Computed values

Q: What does r2SCAN+rVV10 give for In,Nb-codoped polar orthorhombic HfO$_{2}$ (Pca2₁) with 6.25% In and 6.25% Nb on the cation sites (zero external stress, random alloy modelled by one Hf$_{28}$In$_{2}$Nb$_{2}$O$_{64}$ SQS) (remark: not checked against measurements)?
A: The mean optical permittivity is 4.84.

Task: estimate the RPA+rSE@PBEsol//r2SCAN+rVV10 result for HfCl4 adsorbed on dried amorphous SiO2, with strained, exposed Si and 1.4 free OH per nm² (coverage 0.69 per nm², intact) (remark: not checked against measurements; one small patch, and a learned potential made the glass; the surface is metastable, as it has a lower form; at best metastable, as a reacted form is lower in r2SCAN+rVV10).
Answer: adsorption energy (negative if bound) -1.22 eV

Task: estimate the optB88-vdW on rev-vdW-DF2 geometries result for an ordered monolayer of the phosphonic acid C12H27O3P (R-PO(OH)2 → RPO3H* + ½ H2, R = dodecyl) on unmodified molybdenum (110) (surface density 4.77 molecules per nm², 1 in each cell) (remark: this kind of calculation missed its lab check; such changes were mostly too negative; noisy by about 0.05 eV).
Answer: change in work function on coating -2.74 eV

Task: estimate the r2SCAN+rVV10 result for the reaction Si-C + H2O → Si-OH + H-C of one molecule with one Si-C bond in organosilicate glass (SiCOH) with 25% of its bridges as Si-CH$_{2}$-Si (Si$_{32}$C$_{16}$O$_{48}$H$_{32}$ model) (at one 1.84 Å bond picked for a low transition state, with the attacked Si bonded to 2 O and 2 C, and the leaving C to 2 H and 2 Si at angles of 105°, 113° and 122° to the bond, before the molecule comes) (remark: the glass is a bond-switching model).
Answer: Bader charge of the attacked Si 3.03 e and Bader charge of the leaving C -1.46 e

Q: What does LDA give for polar orthorhombic (Pca21) HfO2 with Sc on 6.25% of the cation sites, compensating vacancies on 1.56% of the O sites and uncompensated vacancies on 3.12% of the O sites (stress-free, one quasi-random Hf30Sc2O61 cell, uniform polarization reversal with the polar and spacer layers swapping roles) (remark: the same calculation in r2SCAN+rVV10 missed its lab check; real films switch at far lower fields)?
A: The intrinsic coercive field from the path's steepest slope (forward) is 14.8 MV/cm and the intrinsic coercive field from the path's steepest slope (backward) is 9.2 MV/cm.

Q: What does ωB97M-V//ωB97X-D3(BJ) give for the electron-impact fragmentation of CF$_{2}$Cl gas into the cation CFCl⁺ and the atomic anion F⁻ (remark: not checked against measurements)?
A: The thermochemical threshold energy at 0 K is 10.70 eV.

Q: What does PBEsol ΔSCF on r2SCAN+rVV10 geometries give for a C atom (in C6H19N2Si, which has no bond to the surface; bonded to 3 H and Si; C-Si 1.84 Å) of reacted SiMe2(NMe2)2 (turned into C6H19N2Si (with H from the slab, with no bond to the surface)) on (111) face of TiN with a full O adlayer, one-third H-capped, occupying the positions of the missing next N layer (adsorption density 1.08 nm⁻²) (remark: its lab check passed, but had no case like this; an idealized termination; other products may be lower; the hole is probably overscreened in this small cell; a charge-transfer final state, so the main line may lie higher)?
A: The core-level C 1s binding energy (from the Fermi level, calibrated to one measured line) is 285.81 eV.

Q: What does r²SCAN give for a free-standing (0001) nanofilm (thickness 2.99 nm) of Ru (P6$_{3}$/mmc, #194) (14-monolayer film, J ∥ [1-100], 300 K) (remark: not checked against measurements)?
A: The ballistic conductance per width (Fermi level shifted by -0.2 eV) is 55.0 G₀/nm, the ballistic conductance per width (Fermi level shifted by -0.1 eV) is 55.0 G₀/nm, the ballistic conductance per width (Fermi level shifted by +0.1 eV) is 57.4 G₀/nm and the ballistic conductance per width (Fermi level shifted by +0.2 eV) is 56.9 G₀/nm.

Q: What does GGA-PBEsol give for a 3-atom Rh cluster adsorbed on Si(111) whose top Si atoms each carry one CH$_{3}$ (lowest-energy structure found, unreacted with the surface) (remark: the same calculation in r2SCAN+rVV10 missed its lab check; may include a change of the surface itself)?
A: The energy per atom relative to the bulk metal is 3.26 eV and the binding energy per atom against free atoms (positive if bound) is 3.41 eV.

Q: What does RPBE//rev-vdW-DF2 give for the elementary step CH$_{3}$O* → CH$_{3}$* + O* at the Al/Sc-terminated (111) surface of Al$_{3}$Sc?
A: The activation barrier from the adsorbed reactant is 1.00 eV.

Task: estimate the GGA-PBEsol result for the band of the rock of CH3 bonded to C (mixed with the twist of CH2 bonded to C and Zn; the higher in wavenumber of 2 such; one mode per cell) at the reacting site after the step O-H* + ZnEt2 → O-ZnEt* + C2H6 on hydroxylated monoclinic HfO2(-111), with 2.3 terminal OH and 2.3 bridging OH per nm² (1.3 nm² cell) (remark: not checked against measurements; the product may have lower forms).
Answer: infrared intensity (per cell, field normal to the surface) 0.3 km/mol

Q: What does PBEsol on rescaled r2SCAN geometries give for a free-standing (001) nanofilm (thickness 0.79 nm) of Mo$_{2}$N (I4$_{1}$/amd, #141) (12 monolayers)?
A: The density of states at the Fermi level is 0.448 states/(eV atom).

Q: What does rev-vdW-DF2//r2SCAN+rVV10 give for the etch step *In + *OH + HF(g) + H2O(g) → *In-F + H2O(g) + H2O(g) (HF turning OH into H2O, with H2O as the proton's relay, with its F going to In) on amorphous InGaZnO$_{4}$ surface with an OH density of 6.9 nm⁻² (periodic surface cell, 1.16 nm² in area) (remark: not checked against measurements; a barrierless path may exist; a higher saddle may lie on the way; one patch of a glass that a learned potential made; the saddle covers only a later part of the step; the saddle covers only part of the step; the surface is metastable, as it has a lower form)?
A: The reverse barrier (from the adsorbed products) is 0.10 eV.

Q: What does r2SCAN+rVV10 give for a substrate-free ZrO$_{2}$ film with a thickness of 8 cation layers, cut parallel to the (101) plane of the polar Pca21 crystal (polar axis [001], 1 HCl added to each side of the 37 Å² surface cell, positive and negative refer to the as-cut polarization) (remark: not checked against measurements; the film left that phase as it relaxed, and what it became depends on the search; sensitive to the arrangement of H; the k-mesh can miss a band edge)?
A: The ionisation energy (polarization's positive face) is 7.77 eV, the ionisation energy (polarization's negative face) is 6.98 eV, the electron affinity (polarization's positive face) is 3.60 eV, the electron affinity (polarization's negative face) is 2.81 eV and the computed band gap (counting any surface states) is 4.17 eV.

Task: estimate the a mean-field microkinetic model on optB88-vdW//rev-vdW-DF2 (worse than guessing on published processes) result for thermal-mode ALD of MoSi$_{2}$, step 1 MoOCl$_{4}$, step 2 SiH$_{3}$N(CH$_{3}$)$_{2}$, on the Si-terminated tetragonal MoSi$_{2}$(112) growth surface (doses: 10 Pa for 2 s then 100 Pa for 10 s, with 5 s purges) (remark: this model missed its lab check; some by-products' volatility is assumed; saturation is unsure, as dense layers rebuild the surface; no growth of MoSi2, with solid SiO2 favoured; that may be false, as this functional puts deposition too far uphill).
Answer: net Mo growth per cycle (100 °C) 0.00 atoms/nm², net Si growth per cycle (100 °C) 0.00 atoms/nm², net Mo growth per cycle (200 °C) 0.00 atoms/nm², net Si growth per cycle (200 °C) 0.00 atoms/nm², net Mo growth per cycle (300 °C) 0.00 atoms/nm² and net Si growth per cycle (300 °C) 0.00 atoms/nm²

Task: estimate the LAK on r2SCAN geometries result for an O atom (bonded to 4 In; 3.40 Å from the defect) at an O vacancy (charge 0; the missing O was bonded to 3 In; nearest metals In at 1.8 Å, In at 1.8 Å, In at 2.5 Å, In at 3.4 Å and In at 3.7 Å) in am-In$_{2}$O$_{3}$ (remark: such values missed their lab check; a learned potential made the glass).
Answer: quadrupole coupling C_Q of ¹⁷O 2.99 MHz

Task: estimate the ωB97M-V//r2SCAN+rVV10 result for the reaction Y(HCOO)3* + 3 H* (on O) → Y vacancy holding 3 H + Y(HCOO)3(g) at a top Y atom (originally bonded to 5 O) on bare bixbyite Y2O3(111) (1.94 nm² cell) (remark: not checked against measurements; a state may be metastable).
Answer: desorption energy of the etch product 6.20 eV

Q: What does GGA-PBEsol give for structurally amorphous Ru$_{2}$Al$_{3}$ (liquid-quenched) (remark: a learned potential made the glass)?
A: The typical distance from Ru to the nearest Ru is 2.86 Å, the typical distance from Ru to the nearest Al is 2.46 Å and the typical distance from Al to the nearest Al is 2.61 Å.

Q: What does r²SCAN give for the H$_{\mathrm{i}}$–V$_{\mathrm{O}}$ pair in alpha-Al$_{2}$O$_{3}$ (R-3c, #167) (ground-state structure at each charge state q) (remark: not checked against measurements)?
A: The lowest principal value of the elastic dipole (positive if it expands the crystal) (charge -3, Fermi level at the valence band top) is 6.0 eV, the middle principal value of the elastic dipole (positive if it expands the crystal) (charge -3, Fermi level at the valence band top) is 22.0 eV and the highest principal value of the elastic dipole (positive if it expands the crystal) (charge -3, Fermi level at the valence band top) is 49.9 eV.

Task: estimate the RPBE on r2SCAN+rVV10 geometries result for one Ru atom on a free-standing graphene membrane from which one C atom has been removed (remark: not checked against measurements; leaving the opening costs more).
Answer: barrier to pass through the sheet from where it lands 4.18 eV

Task: estimate the LDA on r2SCAN geometries result for glide on (111) with slip vector 1/2[1-10] in ZrC (Fm-3m, #225) (remark: not checked against measurements).
Answer: unstable stacking fault energy (relaxed only along the normal) 3565 mJ/m²

Task: estimate the scalar-relativistic MP2 result for a pair of neutral O and K atoms in vacuum (lowest-energy state found, with respect to the isolated atoms) (remark: not checked against measurements).
Answer: interaction energy (0.1 Å apart) 11204.9 eV, interaction energy (0.125 Å apart) 7868.8 eV, interaction energy (0.15 Å apart) 5807.6 eV, interaction energy (0.2 Å apart) 3431.7 eV, interaction energy (0.25 Å apart) 2160.0 eV and interaction energy (0.3 Å apart) 1432.6 eV

Task: estimate the HSE06 result for YMo6Se8 (R-3) (r2SCAN structure).
Answer: product ρλ of resistivity and mean free path (constant mean free path, along a) 100 ×10⁻¹⁶ Ω m², product ρλ of resistivity and mean free path (constant mean free path, along c) 26.1 ×10⁻¹⁶ Ω m² and product ρλ of resistivity and mean free path (constant mean free path, from the conductivity's mean over directions) 51.5 ×10⁻¹⁶ Ω m²

Q: What does rev-vdW-DF2//r2SCAN+rVV10 give for the reaction MoO2Br2 → MoOBr2* + O* on bare TiSi$_{2}$ (C54) (001) (1.57 nm² of surface per supercell) (remark: not checked against measurements; other bonds change too; the slab has a lower form)?
A: The reaction energy (from the separated reactants to the adsorbed products) is -5.28 eV.